Computed values

At the a constant relaxation time in r2SCAN with spin-orbit coupling level, ordered Sr$_{2}$AgHg$_{0.5}$Cd$_{1.5}$V$_{3}$O$_{12}$ (C2/c, no. 15) (temperature: 300, doping: 20) shows a S (n-type, 10²⁰ cm⁻³, 300 K, constant τ) of -260 μV/K and a thermopower at 300 K for hole doping of 10²⁰ cm⁻³ within the constant scattering time approximation of 334 μV/K. According to Boltzmann transport at a constant relaxation time (r2SCAN's bands fitted to HSE06's, with spin-orbit coupling), Y$_{2}$BiO$_{2}$ (Cmce, no. 64) (temperature: 300, bands: hse06, doping: 20) has a S (n-type, 10²⁰ cm⁻³, 300 K, constant τ) of 15 μV/K, a conductivity effective mass at an electron concentration of 10²⁰ cm⁻³ and 300 K of 0.27 m0, a complexity factor N$_{v}$*K* at an electron doping level of 10²⁰ cm⁻³ and T = 300 K of 9.4, a thermopower at 300 K for hole doping of 10²⁰ cm⁻³ within the constant scattering time approximation of 16 μV/K, a conductivity effective mass at a hole concentration of 10²⁰ cm⁻³ and 300 K of 0.11 m0 and a Fermi surface complexity factor at 300 K for a hole concentration of 10²⁰ cm⁻³ of 21.4. At the a constant relaxation time in r2SCAN with spin-orbit coupling level, AgCuHgSnTe$_{4}$ (I$\bar{4}$, no. 82) (temperature: 300, doping: 20) shows a S (n-type, 10²⁰ cm⁻³, 300 K, constant τ) of -44 μV/K and a thermopower at 300 K for hole doping of 10²⁰ cm⁻³ within the constant scattering time approximation of 29 μV/K. According to a constant relaxation time in r2SCAN with spin-orbit coupling, PtSiS (P213) (temperature: 300, doping: 20) has a S (n-type, 10²⁰ cm⁻³, 300 K, constant τ) of -322 μV/K and a thermopower at 300 K for hole doping of 10²⁰ cm⁻³ within the constant scattering time approximation of 174 μV/K. According to a constant relaxation time in r2SCAN with spin-orbit coupling, cubic zirconium(IV) nitride (temperature: 300, doping: 20) has a S (n-type, 10²⁰ cm⁻³, 300 K, constant τ) of -88 μV/K and a thermopower at 300 K for hole doping of 10²⁰ cm⁻³ within the constant scattering time approximation of 160 μV/K. According to Boltzmann transport at a constant relaxation time (r2SCAN's bands fitted to HSE06's, with spin-orbit coupling), Cu2HgSnTe4 (I-42m, No. 121) (temperature: 300, bands: hse06, doping: 20) has a S (n-type, 10²⁰ cm⁻³, 300 K, constant τ) of -45 μV/K, a conductivity effective mass at an electron concentration of 10²⁰ cm⁻³ and 300 K of 0.21 m0, a complexity factor N$_{v}$*K* at an electron doping level of 10²⁰ cm⁻³ and T = 300 K of 1.9, a maximum n-type power factor at 300 K (τ = 10 fs) of 3.8 μW/(cm K²), a best-axis power factor S²σ at optimal electron doping at 300 K for a relaxation time of 10 fs of 3.9 μW/(cm K²) and a peak σS² along the most favorable axis relative to σS² along the least favorable axis at equal n-type doping (300 K) of 1.1. At the Boltzmann transport at a constant relaxation time (r2SCAN's bands fitted to HSE06's, with spin-orbit coupling) level, silver bismuth telluride (R3m, no. 160) (temperature: 300, bands: hse06, doping: 20) shows a S (n-type, 10²⁰ cm⁻³, 300 K, constant τ) of -37 μV/K, a conductivity effective mass at an electron concentration of 10²⁰ cm⁻³ and 300 K of 0.25 m0, a complexity factor N$_{v}$*K* at an electron doping level of 10²⁰ cm⁻³ and T = 300 K of 1.1, a maximum n-type power factor at 300 K (τ = 10 fs) of 2.3 μW/(cm K²), a best-axis power factor S²σ at optimal electron doping at 300 K for a relaxation time of 10 fs of 3.6 μW/(cm K²) and a peak σS² along the most favorable axis relative to σS² along the least favorable axis at equal n-type doping (300 K) of 2.4.